Calculated properties

In experiments on GaTe (C2/m), the band gap is 1.69 eV (298 K). According to rSCAN, NaCl-type gallium(II) telluride has a calculated band-gap energy of 0.00 eV.
At the DFT (PBEsol) level, GdOH in #129 shows a density of 8.762 g/cm^3, an avg. NN distance r<sub>NN</sub> of 2.292 Å, a unit-cell parameter a of 3.322 Å, a c lattice constant of 5.986 Å and an average nearest-neighbor distance at the 8-coordinate H site of 2.313 Å.
At the MS-B86bl level, RhPdZn2 in P4/mmm shows a DOS near E<sub>F</sub> (about ±0.2 eV) of 0.243 states/eV per atom.
According to hybrid DFT (HSE06), Hf2MoSb in P4/mmm (remark: doubtful: it includes the strain energy of another functional's geometry) has a formation energy per atom of -0.37 eV/atom.